Calculated properties

[HSE] BN [F-43m], O on N's site, charge 0, spin 1/2, about Td symmetry, nucleus: B with 3 N at 1.53 Å and 1 O at 1.65 Å, with the most spin, mean of 4 alike (remark: this charge is never the stable one; may not be the lowest state of this charge; not fully relaxed; the cell is far too small for this state; in a test radical the isotropic part was over 25% off the all-electron value): isotropic ¹¹B hyperfine coupling constant = 3.59 MHz, b(¹¹B) (A∥ = a + 2b) = 2.75 MHz